Simulation summary

Crystal	Space group	Case	Functional	Result
Ca₂Ru₂Al intermetallic	Immm	99Ru Mössbauer spectrum	r²SCAN	isomer shift against Ru metal (Ru) 0.09 mm/s; quadrupole coupling (Ru) 0.76 mm/s; field gradient Vzz (Ru) 9.83 ×10²¹ V/m²; field gradient's asymmetry (Ru) 0.27
NiRuSbO6	P-31c	-	r²SCAN+U	electrons per atom (filled shells, Ni 3d) 8.2; band centre from the valence band top (filled shells, Ni 3d) -3.07 eV; electrons per atom (filled shells, Ru 4d) 5.6; band centre from the valence band top (filled shells, Ru 4d) -4.12 eV; electrons per atom (filled shells, Sb 5s) 0.7; band centre from the valence band top (filled shells, Sb 5s) -8.28 eV